Computed values

Fe4Co3Pt (I4/mmm)
functional: r2SCAN meta-GGA
remark: doubtful: it includes the strain energy of another functional's geometry
formation energy: -0.2 eV per atom